First-principles data

wurtzite CoO(0001) with 5.7 bridging OH per nm² (a model of cobalt's native oxide) versus amorphous SiO2 with 4.1 OH per nm², initial uptake of tricarbonyl(trimethylenemethane)ruthenium after the inhibitor acetylacetone (enol) (100 Pa; a full layer wherever it stays), at 10 Pa precursor; transition-state theory on optB88-vdW//r2SCAN+rVV10 (no better than guessing on published processes) (remark: r2SCAN+rVV10 missed its lab check on sticking probabilities; first steps on ideal surfaces, not a film's selectivity; one patch of a glass that a learned potential made; the limits are for a further step that takes 1 s or no time; the reference surface relaxed to a lower form; the slab has a lower form; this approach missed its lab check on selectivity; this method nearly closes the oxide's gap; uptake on oxidised Co is rough); lower limit of log10 of the uptake rate on oxidised Co over that on SiO2 at 250 °C -16.2; lower limit of log10 of the uptake rate on oxidised Co over that on SiO2 at 350 °C -12.9; upper limit of lg(R_Co,ox/R_SiO2) at T = 250 °C -14.0; upper limit of lg(R_Co,ox/R_SiO2) at T = 350 °C -9.0